Calculated properties

Formula, Case, Method, Remark, Wavenumber of the stiffest harmonic H mode [cm^-1], Bader charge of the hydrogen atom [e]
one H substituting for O in amorphous InGaZnO₄, "H attached to both Zn (1.62 Å) and In (1.91 Å), 2.45 Å from the closest O, charge state q = -1", r2SCAN meta-GGA, a learned potential made the glass; this method's wavenumbers just missed their lab check, 1751, -0.41
an O vacancy holding one H in amorphous In-Zn oxide (In:Zn = 5:1), "charge +1, with H bonded to Zn at 1.62 Å, In at 1.90 Å, and 2.72 Å from the nearest O", r2SCAN meta-GGA, a learned potential made the glass; this method's wavenumbers just missed their lab check, 1675, -0.42
O vacancy holding one H in amorphous In-Ga oxide (In:Ga = 1:5), "charge state -1, H bonded to two Ga atoms (1.54 and 2.02 Å), closest O 2.39 Å away from H", r2SCAN meta-GGA, a learned potential made the glass; this method's wavenumbers just missed their lab check, 1984, -0.44
H_O (one H on an O site) in amorphous In-Ga-Zn oxide with In:Ga:Zn = 5:1:3, "charge state +1, H–Zn bond 1.62 Å, H–In bonds 2.00 and 2.44 Å, shortest H–O distance 2.58 Å", r2SCAN meta-GGA, a learned potential made the glass; this method's wavenumbers just missed their lab check, 1606, -0.46
a-In-Ga-O (In:Ga = 1:2) containing an H_i defect, "H attached to both In (1.77 Å) and Ga (1.94 Å), 2.34 Å from the closest O, charge state q = -1", r2SCAN meta-GGA, a learned potential made the glass; this method's wavenumbers just missed their lab check, 1718, -0.41
H_O (one H on an O site) in amorphous In-Ga-Zn oxide with In:Ga:Zn = 3:1:1, "charge -1, with H bonded to In at 1.86 Å, Ga at 2.04 Å, In at 2.11 Å, and 2.35 Å from the nearest O", r2SCAN meta-GGA, a learned potential made the glass; this method's wavenumbers just missed their lab check, 1408, -0.48
an O vacancy holding one H in amorphous Ga-Zn oxide (Ga:Zn = 5:1), "charge +1, with H bonded to Ga at 1.60 Å, Zn at 1.84 Å, and 2.58 Å from the nearest O", r2SCAN meta-GGA, a learned potential made the glass; this method's wavenumbers just missed their lab check, 1827, -0.46
O vacancy holding one H in amorphous In-Zn oxide (In:Zn = 1:3), "charge state -1, H bonded to two Zn atoms (1.64 and 1.65 Å), closest O 2.67 Å away from H", r2SCAN meta-GGA, a learned potential made the glass; this method's wavenumbers just missed their lab check, 1719, -0.45
H_O (one H on an O site) in amorphous In-Ga-Zn oxide with In:Ga:Zn = 1:3:6, "H attached to both Zn (1.67 Å) and In (1.90 Å), 2.52 Å from the closest O, charge state q = -1", r2SCAN meta-GGA, a learned potential made the glass; this method's wavenumbers just missed their lab check, 1582, -0.44
H_O (one H on an O site) in amorphous In-Ga-Zn oxide with In:Ga:Zn = 3:2:1, "charge state +1, H bonded to two In atoms (1.87 and 1.97 Å), closest O 2.55 Å away from H", r2SCAN meta-GGA, a learned potential made the glass; this method's wavenumbers just missed their lab check, 1493, -0.46
O vacancy holding one H in amorphous In-Zn oxide (In:Zn = 1:1), "charge state +1, H bonded to two In atoms (1.86 and 2.21 Å), closest O 2.59 Å away from H", r2SCAN meta-GGA, a learned potential made the glass; this method's wavenumbers just missed their lab check, 1262, -0.43
H_O (one H on an O site) in amorphous In-Sn-Zn oxide with In:Sn:Zn = 3:1:2, "H attached to both Zn (1.61 Å) and In (1.92 Å), 2.56 Å from the closest O, charge state q = +1", r2SCAN meta-GGA, a learned potential made the glass; this method's wavenumbers just missed their lab check, 1761, -0.41
O vacancy holding one H in amorphous Ga-Zn oxide (Ga:Zn = 1:5), "charge state +1, H–Zn bond lengths 1.78, 1.78 and 1.85 Å, nearest H–O distance 2.89 Å", r2SCAN meta-GGA, a learned potential made the glass; this method's wavenumbers just missed their lab check, 1278, -0.47
H_O (one H on an O site) in amorphous In-Ga-Zn oxide with In:Ga:Zn = 2:3:1, "H sitting 1.53 Å from the Ga it is bonded to, first O neighbour of H at 2.59 Å, defect in the -1 charge state", r2SCAN meta-GGA, a learned potential made the glass; this method's wavenumbers just missed their lab check, 2050, -0.33
H_O (one H on an O site) in amorphous In-Ga-Zn oxide with In:Ga:Zn = 2:1:3, "H attached to both Ga (1.65 Å) and In (2.16 Å), 2.73 Å from the closest O, charge state q = +1", r2SCAN meta-GGA, a learned potential made the glass; this method's wavenumbers just missed their lab check, 1571, -0.49
H_O (one H on an O site) in amorphous In-Ga-Zn oxide with In:Ga:Zn = 2:1:2, "charge state -1, H bonded to two Zn atoms (1.65 and 1.69 Å), closest O 2.43 Å away from H", r2SCAN meta-GGA, a learned potential made the glass; this method's wavenumbers just missed their lab check, 1618, -0.46
H_O (one H on an O site) in amorphous In-Ga-Zn oxide with In:Ga:Zn = 1:1:2, "H attached to both Zn (1.64 Å) and Ga (2.02 Å), 2.39 Å from the closest O, charge state q = -1", r2SCAN meta-GGA, a learned potential made the glass; this method's wavenumbers just missed their lab check, 1600, -0.49
a-Ga-Zn-O (Ga:Zn = 1:1) containing an H_i defect, "charge state -1, H bonded to two Zn atoms (1.69 and 1.71 Å), closest O 2.50 Å away from H", r2SCAN meta-GGA, a learned potential made the glass; this method's wavenumbers just missed their lab check, 1336, -0.41
H interstitial in amorphous Ga₂O₃, "H sitting 1.59 Å from the Ga it is bonded to, first O neighbour of H at 2.52 Å, defect in the -1 charge state", r2SCAN meta-GGA, a learned potential made the glass; this method's wavenumbers just missed their lab check, 1758, -0.45
H_O (one H on an O site) in amorphous In-Ga-Zn oxide with In:Ga:Zn = 2:1:1, "H attached to both Zn (1.70 Å) and In (1.82 Å), 2.62 Å from the closest O, charge state q = +1", r2SCAN meta-GGA, a learned potential made the glass; this method's wavenumbers just missed their lab check, 1742, -0.43
interstitial H in amorphous In2O3, "charge -1, with H bonded to In at 1.90 Å, In at 2.04 Å, and 2.57 Å from the nearest O", r2SCAN meta-GGA, a learned potential made the glass; this method's wavenumbers just missed their lab check, 1387, -0.47
H_O (one H on an O site) in amorphous In-Ga-Zn oxide with In:Ga:Zn = 1:3:2, "charge state +1, H bonded to two Ga atoms (1.67 and 1.85 Å), closest O 2.69 Å away from H", r2SCAN meta-GGA, a learned potential made the glass; this method's wavenumbers just missed their lab check, 1553, -0.46
H interstitial in 1:2:1 (In:Ga:Zn) amorphous In-Ga-Zn oxide, "H sitting 1.54 Å from the Ga it is bonded to, first O neighbour of H at 2.48 Å, defect in the -1 charge state", r2SCAN meta-GGA, a learned potential made the glass; this method's wavenumbers just missed their lab check, 2050, -0.39
O vacancy holding one H in amorphous Ga-Zn oxide (Ga:Zn = 1:2), "charge state -1, H bonded to two Zn atoms (1.63 and 1.90 Å), closest O 2.60 Å away from H", r2SCAN meta-GGA, a learned potential made the glass; this method's wavenumbers just missed their lab check, 1552, -0.47
O vacancy holding one H in amorphous In-Ga oxide (In:Ga = 3:1), "charge state +1, H–In bond lengths 2.00, 2.04 and 2.17 Å, nearest H–O distance 2.66 Å", r2SCAN meta-GGA, a learned potential made the glass; this method's wavenumbers just missed their lab check, 1114, -0.49
H interstitial in 4:1:1 (In:Ga:Zn) amorphous In-Ga-Zn oxide, "H sitting 1.80 Å from the In it is bonded to, first O neighbour of H at 2.85 Å, defect in the -1 charge state", r2SCAN meta-GGA, a learned potential made the glass; this method's wavenumbers just missed their lab check, 1495, -0.44
H interstitial in 10:1:1 (In:Ga:Zn) amorphous In-Ga-Zn oxide, "charge state -1, H bonded to two In atoms (1.76 and 2.13 Å), closest O 2.84 Å away from H", r2SCAN meta-GGA, a learned potential made the glass; this method's wavenumbers just missed their lab check, 1624, -0.38
H interstitial in 5:1:6 (In:Ga:Zn) amorphous In-Ga-Zn oxide, "H attached to both In (1.85 Å) and Zn (1.91 Å), 2.56 Å from the closest O, charge state q = -1", r2SCAN meta-GGA, a learned potential made the glass; this method's wavenumbers just missed their lab check, 1405, -0.45
O vacancy holding one H in amorphous In-Si oxide (In:Si = 5:1), "H sitting 1.75 Å from the In it is bonded to, first O neighbour of H at 2.38 Å, defect in the -1 charge state", r2SCAN meta-GGA, a learned potential made the glass; this method's wavenumbers just missed their lab check, 1583, -0.38